First-principles data

| Compound | Space group | System | Method | Remark | Result |
|---|---|---|---|---|---|
| TiTaW₂ | No. 216 | (110) face, 6.7 Å thick | DFT-HSE06 | - | density of states within about 0.2 eV of the Fermi level 0.995 states/eV per atom |
| Zr₂FePd | No. 123 | (110) face, 6.8 Å thick | DFT-r2SCAN | - | density of states within about 0.2 eV of the Fermi level 0.715 states/eV per atom; spin polarisation near the Fermi level -15.01 %; largest spin moment on one atom 2.095 μB |
| PdAuSnSb | - | film with its surfaces parallel to the (112̄0) planes, ca. 8 Å thick, outermost tin exchanged for silicon | DFT-HSE06 | - | density of states within about 0.2 eV of the Fermi level 0.281 states/eV per atom |
| TaPd | P4/mmm | (110) surface, 11.8 Å film | DFT-HSE06 | - | density of states within about 0.2 eV of the Fermi level 0.682 states/eV per atom |
| ZnAl3 | P4/mmm | (110) surface, 10.0 Å film | DFT-PBEsol | doubtful | density of states within about 0.2 eV of the Fermi level 0.346 states/eV per atom |
| Pd₂Sn₃ | No. 194 | (0001) face, 19.5 Å thick | DFT (LDA) | - | density of states within about 0.2 eV of the Fermi level 0.424 states/eV per atom |
| Ta₃Mo₂Rh | - | film with its surfaces parallel to the (010) planes, slab thickness ca. 13 Å, Miller indices {110} in the underlying cubic lattice, Cr substitution at the outermost Mo positions | DFT-r2SCAN | - | density of states within about 0.2 eV of the Fermi level 0.633 states/eV per atom; spin polarisation near the Fermi level -26.90 %; largest spin moment on one atom 2.284 μB |
| MgAu₆Zn₅ | No. 71 | (001) face, 13.1 Å thick | r2SCAN+SOC | - | density of states within about 0.2 eV of the Fermi level 0.267 states/eV per atom |
| VCo3 | Pm-3m | (111) surface, 4.0 Å film | DFT-PBEsol | doubtful | density of states within about 0.2 eV of the Fermi level 0.962 states/eV per atom; spin polarisation near the Fermi level -20.39 %; largest spin moment on one atom 1.197 μB |
| Hf₂PdNi₃Al₂ | No. 156 | - | DFT-r2SCAN | - | density of states within about 0.2 eV of the Fermi level 0.560 states/eV per atom |
| HfZr₂Ti₂N₅ | No. 107 | (110) face, 6.6 Å thick | DFT-HSE06 | - | density of states within about 0.2 eV of the Fermi level 0.325 states/eV per atom |
| Y₄SiSe₃ | No. 139 | (100) face, 14.3 Å thick | DFT-r2SCAN | - | density of states within about 0.2 eV of the Fermi level 0.381 states/eV per atom |